Formula & Space group & Functional & Remark & Formation energy [eV/atom] \\
\hline
SiGeO4 & Cmmm & PBEsol+D3 & doubtful: it includes the strain energy of another functional's geometry & -2.30 \\
NaPSe3 & C2/m & SevenNet-l3i5+D3(BJ) (machine-learned potential) & doubtful: it relaxed to a cell whose proportions differ from the given one's by over 8% & -0.43 \\
LaHO2 & P21/m & HSE & - & -2.73 \\
Rb2K2LiAgAs2 & P-1 & GGA-PBEsol & - & -0.41 \\
ScCoPdAl & F-43m & GGA-PBEsol & - & -0.68 \\
HfZrN & P3m1 & OFR2 & doubtful: it includes the strain energy of another functional's geometry & -1.39 \\
Rh2Co8Pt & C2/m & r²SCAN & - & -0.03 \\
Pb2CdSe3 & P-3m1 & LDA & doubtful: it includes the strain energy of another functional's geometry & -0.48 \\
SrMg5 & P6/mmm & MS-PBEl & doubtful: it includes the strain energy of another functional's geometry & -0.04 \\
PtSi4P4 & P1 & r²SCAN & - & -0.29 \\
Sc2InSi2 & P4/mbm & HSE & doubtful: it includes the strain energy of another functional's geometry & -0.64 \\
K2IrO4 & C2/m & LDA & doubtful: it includes the strain energy of another functional's geometry & -1.53 \\
NbCo3NiAg & R3m & r²SCAN & doubtful & 0.02 \\
Cs2Y2S3Te & P3m1 & r²SCAN & - & -2.02 \\
PbSn2SSe2 & I4/mmm & vdW-DF3-opt1 & doubtful: it includes the strain energy of another functional's geometry & -0.53 \\
Y2Zr2BiSb & Cmcm & PET-OMat-S (machine-learned potential) & - & -0.70 \\